First-principles data

* AlGaP2 in P-4m2, 3 + 3 superlattice: PET-OMat-S+D3(BJ) (machine-learned potential) orientation-averaged phonon thermal conductivity at room temperature 41.47 W m-1 K-1, κ_lat ⊥ c at room temperature 47.31 W m-1 K-1, c-axis phonon thermal conductivity κph at room temperature 29.79 W m-1 K-1, lattice thermal conductivity (κxx + κyy + κzz)/3 at room temperature with one isotope per element 42.82 W m-1 K-1
* monoclinic TiCr5 in C2/m, -2.4% biaxial strain in (010), no Poisson relaxation: HSE06 hybrid DFT calculated VBM–CBM gap 0.0 eV